r2SCAN meta-GGA run on ReNbSi [P6̄2m, #189] finished: solar absorptivity of a planar surface = 45 %, visible light transmittance of a film 200 nm thick = 0.0 %, 633 nm reflectivity = 52 %, −Re(ε)/Im(ε) at a wavelength of 633 nm = 0.00, variation of reflectance R with polarisation at 633 nm = 9 points
HSE06 hybrid DFT run on TaCs₃Se₄ [Pnma, #62] finished: calculated minimum vertical gap between the valence and conduction bands = 3.31 eV
DFT (PBEsol) run on CuAc₂RbSeS₃ [Cmcm, #63] finished: enthalpy of formation = -1.6 eV/atom
r²SCAN+rVV10 run on PtHgSeS [P2₁, #4] finished: minimum optical phonon frequency at q = 0 = 41 cm-1, highest zone-centre phonon wavenumber with the longitudinal-optical (LO) correction = 367 cm-1
r2SCAN meta-GGA run on SbSeS [P3m1, #156] finished: enthalpy of formation = -0.1 eV/atom
HSE06 hybrid DFT run on BaSnF5 [I4/mmm] finished: calculated minimum vertical gap between the valence and conduction bands = 5.43 eV
DD-r²SCANH with spin-orbit coupling run on TlF [P4/nmm, #129] finished: smallest vertical gap relative to the band gap Eg, both from DD-r2SCANH = 0.24 eV
r²SCAN+D4, averaged at 300 K run on Zn2SeCl2 [I-4m2] finished: direction-averaged hole mass = 0.88 mₑ
PBEsol with the coupling to phonons run on michenerite (PdBiTe) finished: γ = 4.74 mJ/(mol K²)
PBEsol, Reuss's bound at 300 K run on Rh₃RuAs₁₂ [R3̄, #148] finished: Reuss-averaged bulk modulus at 300 K (PBEsol) = 128 GPa
r²SCAN+rVV10 run on InZr₅Sb₂ [I4/mcm, #140], neutral indium vacancy defect (VIn), In-rich finished: formation energy E_f = 2.9 eV
r²SCAN+rVV10 run on Ba2TlN [Cmcm] finished: volume = 30 Å³ per atom
r2SCAN meta-GGA run on CeThN2Te [I4mm] finished: enthalpy of formation = -1.9 eV/atom
r2SCAN meta-GGA run on Cd₄MgCa [P6/mmm, #191] finished: solar absorptivity of a planar surface = 24 %, −Re(ε)/Im(ε) at a wavelength of 300 nm = 1.07, 300 nm reflectivity = 59 %, visible light transmittance of a film 10 nm thick = 23 %, variation of reflectance R with polarisation at 300 nm = 24 points
r2SCAN meta-GGA run on SnZrTh [P4/nmm, #129] finished: calculated E_gap = 0.0 eV
HSE06 hybrid DFT run on SnScCuS₃ [Cmc2₁, #36] finished: calculated minimum vertical gap between the valence and conduction bands = 2.13 eV